Simulation summary

- orthorhombic N2 W1 Zr1 (space group Imm2): LAK (remark: doubtful) density of states within about 0.2 eV of the Fermi level 0.018 states/eV per atom
- Sr2AuGaO4 (space group P4/mmm): PBE density of states within about 0.2 eV of the Fermi level 0.145 states/eV per atom
- ZrTi2VSi4 (space group Pmmm): WC density of states within about 0.2 eV of the Fermi level 0.599 states/eV per atom
- MnFe (space group Pm-3m): r2SCAN density of states within about 0.2 eV of the Fermi level 0.837 states/eV per atom, mean Fermi velocity 3.257 10⁵ m/s, spin polarisation near the Fermi level 91.09 %, shear modulus (Hill average) 45.90 GPa, Young's modulus (Hill average) 122.9 GPa, elastic constant C11 190.6 GPa
- trigonal Au2 Ga2 S1 Se3 (space group P3m1): rev-vdW-DF2 density of states within about 0.2 eV of the Fermi level 0.348 states/eV per atom
- cubic La1 Sm1 (space group Pm-3m): PBE density of states within about 0.2 eV of the Fermi level 4.865 states/eV per atom, mean Fermi velocity 1.107 10⁵ m/s, spin polarisation near the Fermi level 80.18 %, largest spin moment on one atom 5.797 μB
- Pb2TiTaO6 (space group P4/mmm): PBEsol density of states within about 0.2 eV of the Fermi level 0.292 states/eV per atom, spin polarisation near the Fermi level 16.03 %
- orthorhombic ordered Hf0.25Ti0.75Si (space group Pmmm), under uniaxial strain of -2.25% in the [001] direction: r2SCAN density of states within about 0.2 eV of the Fermi level 0.515 states/eV per atom, energy relative to the unstrained cell 4.296 meV/atom, uniaxial stress, positive in tension -3.976 GPa
- tetragonal Mg2 Pb1 Sr1 (space group P4/mmm): LAK density of states within about 0.2 eV of the Fermi level 0.487 states/eV per atom, mean Fermi velocity 6.825 10⁵ m/s
- rocksalt ZrN, under biaxial strain of +3% in the (001) plane: LDA density of states within about 0.2 eV of the Fermi level 0.331 states/eV per atom, mean Fermi velocity 10.05 10⁵ m/s, energy relative to the unstrained cell 39.06 meV/atom, mean in-plane stress, positive in tension 16.86 GPa
- rhombohedral Al2 Se2 Te1 (space group R-3m): r²SCAN+D3(BJ) density of states within about 0.2 eV of the Fermi level 0.129 states/eV per atom
- tetragonal Ca2 Mn1 Nb1 O6 (space group P4/mmm): PBE density of states within about 0.2 eV of the Fermi level 0.161 states/eV per atom, largest spin moment on one atom 3.297 μB
- orthorhombic Nb1 O4 Ti1 (space group Cmmm), [010]–[001] shear strain: +3.38%: PBE density of states within about 0.2 eV of the Fermi level 0.607 states/eV per atom, energy relative to the unstrained cell 3.907 meV/atom, shear stress 3.280 GPa
- rhombohedral Al1 As2 B3 P2 (space group R3m): PBE density of states within about 0.2 eV of the Fermi level 0.161 states/eV per atom
- tetragonal Ca1 Mn1 Sn1 (space group P4/nmm): PBEsol (remark: not the ground state) density of states within about 0.2 eV of the Fermi level 0.784 states/eV per atom, spin polarisation near the Fermi level -19.45 %, largest spin moment on one atom 3.438 μB
- LaYOsMg (space group F-43m), on the lattice of LuYOsMg: PBE density of states within about 0.2 eV of the Fermi level 0.709 states/eV per atom, mean Fermi velocity 4.385 10⁵ m/s